First-principles data

sapphire (Al$_{2}$O$_{3}$), V$_{O}$–C$_{O}$, minimum-energy configuration at every charge state
functional: HSE06
remark: the supercell may bias an open shell's anisotropy; its two charges lie on unlike sites or axes; not checked against measurements
transition level above the valence band top at a hydrostatic volume change of -1.5% (+2/+1): 2.951 eV
transition level above the valence band top at a hydrostatic volume change of +1.5% (+2/+1): 2.790 eV
transition level above the valence band top at -2% biaxial strain in the (001) plane (+2/+1): 2.909 eV
transition level above the valence band top at +2% biaxial strain in the (001) plane (+2/+1): 2.633 eV
transition level above the valence band top at -1% strain under uniaxial stress along [100] in the most favourable orientation (+2/+1): 2.892 eV
transition level above the valence band top at +1% strain under uniaxial stress along [100] in the most favourable orientation (+2/+1): 2.852 eV

an isolated pair of neutral Cs and Hg atoms, lowest electronic state found, relative to the separate atoms
functional: scalar-relativistic ωB97M-V
remark: not checked against measurements
interaction energy (2.6 Å apart): 1.684 eV
interaction energy (2.8 Å apart): 1.033 eV
interaction energy (3 Å apart): 0.559 eV
interaction energy (3.25 Å apart): 0.222 eV
interaction energy (3.5 Å apart): 0.057 eV
interaction energy (3.75 Å apart): -0.016 eV

GaN, V$_{Ga}$–B$_{Ga}$, spin-polarized, total moment 3 μB at charge state 0 and 2 μB at charge state -1, not the lowest-energy structure but a metastable one at charge state -1
functional: HSE06 + one-dimensional multiphonon theory
remark: the spin is unsure; from an extrapolated curve; other routes probably dominate; such values missed their lab check badly, and real capture can be far faster
direct multiphonon capture cross-section at 300 K (hole capture at charge -1): 4.7e-19 cm²
direct multiphonon capture cross-section at 150 K (hole capture at charge -1): 4.5e-19 cm²
direct multiphonon capture cross-section at 450 K (hole capture at charge -1): 8.4e-19 cm²
direct multiphonon capture coefficient at 300 K (hole capture at charge -1): 4.7e-12 cm³/s
activation energy of the capture cross-section near 300 K (hole capture at charge -1): 0.02 eV

bare a-HfO$_{2}$, etch step *Hf + *OH + HF(g) → *Hf-F + H2O(g) (HF turning OH into H2O; once the site has reacted with 1 HF), 1.19 nm² supercell
functional: transition-state theory on ωB97M-V//r2SCAN+rVV10
remark: not checked against measurements; one patch of a glass that a learned potential made; the products lie above the transition state
log10 of the rate of crossing the barrier in s⁻¹ (from the gas at 1 Torr, per free site, 250 °C): 4.7
log10 of the rate of crossing the barrier in s⁻¹ (from the gas at 1 Torr, per free site, 600 °C): 3.9
log10 of the rate constant of crossing the barrier in s⁻¹ (from the adsorbed state, 25 °C): 8.6
log10 of the rate constant of crossing the barrier in s⁻¹ (from the adsorbed state, 250 °C): 10.2
log10 of the rate constant of crossing the barrier in s⁻¹ (from the adsorbed state, 600 °C): 11.1

the gas-phase dissociation CoCp(CNMe) → Co(CNMe) + Cp, CNMe: methyl isocyanide
functional: B2GP-PLYP-D3(BJ)//ωB97X-D3(BJ)
remark: not checked against measurements
bond dissociation energy at 0 K: 4.08 eV

gaseous Mo(MeCp)⁻, septet, anion of: (methylcyclopentadienyl)molybdenum
functional: r2SCAN-D4//ωB97X-D3(BJ)
electronic energy of the triplet relative to the septet: 0.77 eV

Ge(100)-(2×1), with one H on each dimer atom, reaction Ge-H* + SnCl4 → Ge-Cl* + SnHCl3, 1.28 nm² cell, gas at 10 Pa
functional: transition-state theory on HSE06-D3(BJ)//r2SCAN+rVV10
remark: r2SCAN+rVV10 missed its lab check on sticking probabilities
Arrhenius activation energy of the reaction from the adsorbed state (250 °C): 0.89 eV
log10 of the rate constant of the reaction from the adsorbed state in s⁻¹ (250 °C): 3.7
log10 of the reverse rate constant in s⁻¹ (250 °C): 3.9
log10 of the reaction probability per collision (250 °C): -7.2

monoclinic ordered Hf$_{0.5}$Zr$_{0.5}$O$_{2}$ [Pc], V$_{O}$–N$_{O}$, orthorhombic (polar), alternating (001) atomic layers of Hf and Zr, defect charge -1, site 1 bond lengths O–Hf 2.12–2.24 Å (×2) and O–Zr 2.15–2.26 Å (×2), site 2 bond lengths O–Hf 2.13–2.25 Å (×2) and O–Zr 2.13–2.26 Å (×2)
functional: r2SCAN
remark: such values missed their lab check
initial-state O 1s binding-energy shift from the perfect crystal (one atom 3.7 Å from the defect's centre): -0.01 eV
initial-state O 1s binding-energy shift from the perfect crystal (one atom 3.9 Å from the defect's centre): -0.13 eV
initial-state O 1s binding-energy shift from the perfect crystal (one atom 4.9 Å from the defect's centre): -0.27 eV
initial-state O 1s binding-energy shift from the perfect crystal (one atom 5.1 Å from the defect's centre): -0.25 eV